Calculated properties

| crystal | space group | system | functional | remark | result |
|---|---|---|---|---|---|
| amorphous HfO2 on amorphous Al2O3 | - | Hf atom (bonded to 1 H at 1.90 Å and 5 O at 2.04 to 2.16 Å; bonded to the added H; 1.5 Å into the amorphous HfO2 from the interface) at an O vacancy with added H (charge +1; 0.5 Å into the amorphous HfO2 from the interface) in a stack | PBEsol ΔSCF on HSE06 geometries | atoms' shifts narrowly missed their lab check; one small model of the interface; includes a wider rearrangement of the stack; atoms move off their sites; the frozen core made Hf's shifts 21% too large in test molecules | Hf 4f chemical shift relative to the same atom in the absence of the defect -0.08 eV; initial-state part of the defect-induced Hf 4f BE shift (same atom, with vs. without the defect) -0.05 eV; final-state term of ΔEB(Hf 4f) relative to the same atom in the defect-free model -0.03 eV |
| bare AlN(10-10) | - | ordered monolayer of the carboxylic acid C13H10O2 (R-COOH → RCOO* + H*, R = biphenyl-4-yl, H* on a surface anion), 2.59 molecules per nm², 2 per cell | rev-vdW-DF2 | this kind of calculation missed its lab check; such tilts were far too large | mean polar angle of the tail axes w.r.t. the surface normal 59 degrees |
| HfZrO₄ | Pc | substitutional Ag on the Hf site (Ag(Hf)), N↑ − N↓ equivalent to 2 μB at q = +1 and 1 μB at q = 0, higher-lying local minimum at q = 0 | HISS | the same atoms are lower as another defect; such values missed their lab check | vertical transition energy for radiative electron capture, initial charge state +1 4.05 eV |
| gas-phase reaction Al(CH3)3 + Si(OH)3(Si(OH)3) → Al(Si(OH)3)(CH3)2 + Si(OH)3(CH3) | - | second reactant: a molecular model of an oxygen vacancy, which is an Si-Si bond; surface modeled: silica | PBE0-D3(BJ)//ωB97X-D3(BJ) | not checked against measurements; another of the model's groups binds in the highest saddle, which may lie too low | enthalpy of the singlet transition state for step 2 of 2 relative to the separated reactants at 298 K -39.5 kJ mol⁻¹ |
| fluorinated wz-ZnO(10-10), 11.9 F nm⁻² | - | ligand transfer F* + Al(NMe2)3 → NMe2* + AlF(NMe2)2, which hands NMe2 to a top Zn atom (originally bonded to 4 F and 1 O), periodic surface cell, 1.34 nm² in area | r2SCAN+rVV10 | not checked against measurements; its electronic state is in doubt; the surface is metastable, as it has a lower form | energy of the deepest minimum found relative to the separated reactants -3.54 eV; ΔEr from the lowest-energy bound state found to the separated products 2.47 eV |
| bare GaN(10-10) | - | C atom (bonded to 3 H, and to Ga of the surface) of intact adsorbed AlMe3, coverage 1.01 per nm² | PBEsol ΔSCF on r2SCAN+rVV10 geometries | its lab check passed, but had no case like this; partly dissociated, with a bond stretched by over 18%; at best metastable, as a reacted form is lower | C 1s binding energy (referenced to the vacuum level of the adsorbate-free surface, calibrated to one measured line) 289.32 eV |
| polar orthorhombic Hf₀.₅Zr₀.₅O₂ (space group Pca2_1) with 3.12% of the cations replaced by Ca and 6.25% by Ta | - | cell and ions relaxed to zero stress, single Zr₁₅Hf₁₄Ta₂CaO₆₄ SQS cell, single-domain state, 1 along the long axis, 3 along P measured from the fluorite phase | DFT-r2SCAN | not checked against measurements | elastic stiffness C44 89 GPa; elastic stiffness C55 86 GPa; elastic stiffness C66 126 GPa |
| hexagonal La₂O₃ | - | Al–Zr complex (Al(La)–Zr(La)), charge +1, C1 but nearly Cs symmetry, local vibrational mode: the 4th highest of 4 found about its light atoms, mainly a stretch of O-Al | DFT-r2SCAN | its lab check passed, but had no case like this | change in harmonic vibrational frequency on ¹⁸O labelling of one ¹⁶O lying 1.81 Å from the Al of the defect -15.5 cm-1 |
| the gas-phase ligand exchange TaHCl4 + AlH3 → TaH2Cl3 + AlH2Cl | - | - | PW6B95-D3(BJ)//ωB97X-D3(BJ) | not checked against measurements | ΔrH(298 K) -16.0 kJ mol⁻¹ |
| the reaction SiH4* → SiH3* + H* on Mo(321) precovered with 7.2 Cl per nm² | - | 1.11 nm² cell | optB88-vdW//rev-vdW-DF2 | the same calculation in rev-vdW-DF2 missed its lab check on clean surfaces' barriers | reverse activation energy relative to the separately adsorbed products 1.42 eV; transition-state energy relative to the gas-phase reactant -0.66 eV |
| reactant complex of the gas-phase ligand exchange Ir(hfac)(CO)2 + AlCl3 → IrCl(CO)2 + Al(hfac)Cl2 | - | singlet; hfac: hexafluoroacetylacetonate | ωB97X-D3(BJ) | - | entropy minus the summed entropies of the isolated reactants, all at 1 bar and 298 K -176.7 J/(mol K); Hirshfeld partial charge summed over the first reactant's atoms 0.30 e |
| amorphous Ga2O3 | - | O atom (neighbours Ga at 1.91 Å (which has 5 O), Ga at 1.92 Å (4 O), Ga at 1.96 Å (4 O); 2.16 Å from the defect) at an O vacancy (charge +2; the missing O was bonded to 3 Ga; nearest metals Ga at 1.9 Å, Ga at 2.4 Å, Ga at 2.7 Å, Ga at 3.0 Å and Ga at 3.2 Å) | LAK on r2SCAN geometries | such values missed their lab check; a learned potential made the glass | ¹⁷O NMR quadrupolar coupling parameter C_Q 6.46 MHz; η (EFG) 0.39 |
| H transfer to the surface (SiH₄* → SiH₃* + H*) on the Si-terminated TaSi₂(10-12) slab with a preadsorbed Ta layer of 17.7 atoms nm⁻² | - | slab area 1.53 × 10⁻¹⁴ cm² per cell | r2SCAN+rVV10//rev-vdW-DF2 | the same calculation in rev-vdW-DF2 missed its lab check on clean surfaces' barriers; the layer has a lower arrangement that the search missed | transition-state energy relative to the gas-phase reactant -3.15 eV |
| MgCl2(10-14) | - | ligand transfer Cl* + Hdmae → dmae* + HCl (dmae = 2-dimethylaminoethoxide), which hands dmae to a top Mg atom (originally bonded to 5 Cl), 1.56 nm² cell | r2SCAN+rVV10 | - | Bader charge of the reacting Cl atom at the transition state -0.70 e; Bader charge of the reacting H atom at the transition state 0.56 e; Bader charge of the reacting O atom at the transition state -1.30 e |
| a-In–Ga–Zn–O with cation ratio In:Ga:Zn = 2:3:1 | - | Ga atom (bonded to 4 O; 2.73 Å from the defect) at interstitial H (charge -1; as H on metal; nearest metals Ga at 1.6 Å, Ga at 2.3 Å, Ga at 2.5 Å, Ga at 2.7 Å and Ga at 3.0 Å) | LAK on r2SCAN geometries | such values missed their lab check; a learned potential made the glass; usually not the lowest form at this charge; the sign means little, as η is near 1 | NQCC C_Q for Ga-71 20.8 MHz |
| (001)-oriented anatase TiO₂ after surface hydroxylation (4.7 × 10¹⁴ terminal OH groups/cm²) | - | O atom (in C6H18N3O3Ti; bonded to 2 O) of the adsorbed product of the step O-Ti(NMe2)3* + O3 → O-Ti(NMe2)2(NMeCH2-OOOH)* (earlier: Ti(NMe2)4 binds at O-H and loses NMe2 as HNMe2), areal coverage of 0.78 per square nanometer | HSE06 ΔSCF on r2SCAN+rVV10 geometries | not checked against measurements; the real surface's full reconstruction is left out; the product may have lower forms; less sure, as electrons probably drifted into a level that the hole pulls down | core-level O 1s binding-energy shift relative to O bonded to 2 O in gaseous O₃ -7.06 eV |
| hydrogen-terminated silicon (111) with one hydrogen atom on each outermost silicon atom | - | surface Si atom (bonded to 3 Si, and to S of the adsorbate; 0.6 Å below the adsorbate-free surface's top heavy atom) beside adsorbed atomic S, areal coverage of 0.87 per square nanometer | r2SCAN+rVV10 | at best metastable, as a reacted form is lower; a bond of the surface opens | smallest bond length d(Si–Si) 2.31 angstrom; upper end of the Si–Si bond-length range 2.44 angstrom; surface–adsorbate Si–S bond length 2.19 angstrom |
| hydroxylated monoclinic HfO2(-111), with 2.3 terminal OH and 2.3 bridging OH per nm² | - | O atom (in C5CrO5; bonded to C; O-C 1.14 Å; one of 2 alike) of the adsorbed product of the step Cr(CO)6 → Cr(CO)5* + CO, coverage 0.76 per nm² | r2SCAN ΔSCF on r2SCAN+rVV10 geometries | not checked against measurements; the product may have lower forms; less sure, as electrons probably drifted into a level that the hole pulls down | ΔBE(O 1s) vs. O bonded to C in Cr(CO)₆(g) -1.05 eV; electronic relaxation part of the oxygen 1s XPS shift, referenced to O attached to C in Cr(CO)₆ vapour -0.99 eV |
| α-cristobalite SiO₂(101) with a single-silanol density of 4.9 nm⁻² | - | band of the symmetric Mo-Cl stretch of Cl bonded to Mo (mixed with the skeletal bend at Mo bonded to two Cl and three O; torsion of OH bonded to Si; one mode per cell) at the reacting site after the step O-MoOCl3* + H2O → O-MoOCl2(OH)* + HCl (earlier: MoOCl4 binds at O-H and loses Cl as HCl), computational cell 1.6 nm² in area | rev-vdW-DF2 | such values missed their lab check in r2SCAN+rVV10; the product may have lower forms; less sure, as it couples to atoms that were held | harmonic vibrational wavenumber ν̃ 353 cm-1 |
| a-GaZnO (Ga:Zn = 1:5) | - | Zn atom (bonded to 4 O at 1.90 to 2.00 Å), quenched structure 7, no defects | r2SCAN with semicore states | such values missed their lab check; a learned potential made the glass | C_Q(⁶⁷Zn) -12.7 MHz |
| solid Bi(C15H39N4Si3) (C15H39N4Si3 has SMILES C[Si](C)(C)[N-]CCN(CC[N-][Si](C)(C)C)CC[N-][Si](C)(C)C) | - | crystal of discrete molecules packed in R-3, 2 f.u. in the primitive cell | PBE0-D4//rev-vdW-DF2 | the same calculation in rev-vdW-DF2 missed its lab check on differences between like compounds; melting and decomposition are ignored; this method overstates metal-organics' vapor pressures, on average over tenfold | log10 of the vapor pressure in Pa at 25 °C -2.1; log10 of the vapor pressure in Pa at 100 °C 2.1; log10 of the vapor pressure in Pa at 150 °C 4.1; log10 of the vapor pressure in Pa at 200 °C 5.6; temperature at which the vapour pressure of the solid reaches 1 Torr 373 K |
| the aqueous cleavage of the Si-C bond of SiF3-CH2OH (a cluster model of a low-k film, as made or after a plasma) by HF2⁻ | - | 3 further explicit waters, etchant at 1 mol/L, associative path | r2SCAN-D4/SMD//B3LYP-D4 | this method missed its lab check | Gibbs free energy of the reactant complex relative to the separated reactants at 25 °C 19.6 kJ mol⁻¹; free-energy difference at 25 °C (first intermediate, an adduct, minus separated reactants) -28.7 kJ mol⁻¹; Gibbs energy change from the separated reactants to transition state 2 (formation of the Si–F bond accompanied by hydrogen transfer) at 25 °C -5.9 kJ mol⁻¹; G_rel of intermediate 2 (adduct, 25 °C, reference: reactants at infinite separation) -17.3 kJ mol⁻¹; free-energy level of the third transition state relative to the separated reactants, Si-C bond scission with H transfer, 25 °C 66.0 kJ mol⁻¹; relative Gibbs energy of the post-reaction complex (25 °C, separated reactants as zero) -135.7 kJ mol⁻¹ |
| a-InGaZnO₄ | - | O atom (bonded to 2 In and 1 Ga; 3.30 Å from the defect) at an O vacancy with one H 4.1 Å away (charge -1; as H on metal; the missing O was bonded to 2 Ga and 1 Zn; the metals nearest to the vacant site are In at 2.0 Å, In at 2.1 Å, In at 2.4 Å, Ga at 2.8 Å and Ga at 3.5 Å) | HSE06 on r2SCAN geometries | such values missed their lab check; a learned potential made the glass; it may ionize in a larger cell; metals trap two of the electrons, and in HSE06 such forms are almost never as stable as charge +1 | ¹⁷O NMR quadrupolar coupling parameter C_Q 5.55 MHz |
| a-In–Ga–Zn–O with cation ratio In:Ga:Zn = 3:2:1 | - | H atom (of a hydroxyl; nearest O at 0.987 and 1.75 Å; its O has Ga at 1.93 Å (which has 5 O), In at 2.23 Å (6 O)) at interstitial H (charge +1; as a hydroxyl; nearest metals Ga at 2.4 Å, In at 2.6 Å, Ga at 2.7 Å, Ga at 3.1 Å and Ga at 3.2 Å) | DFT-r2SCAN | such values missed their lab check, which had only other elements; a learned potential made the glass; includes a lasting rearrangement of the glass | electric quadrupole coupling constant C_Q of the ²H nucleus 0.226 MHz; η (EFG) 0.10 |